DFT results

According to r²SCAN, the recoil ejection of SiI from the surface of Si(111), with one H on each top Si atom, then modified (H replaced by I: 5.2 per nm²) (kick along the outward normal to the group SiI as a whole, which has 3 Si-Si bonds to the surface and whose Si lies 2.45 Å below the highest atom, 1.15 nm² cell at 0 K) has a mean Si-Si bond length between it and the surface before the kick of 2.35 Å, a d(Si-I) within the group, prior to the kick of 2.46 Å and a summed Bader atomic charges of the moiety before the momentum kick of -0.18 e.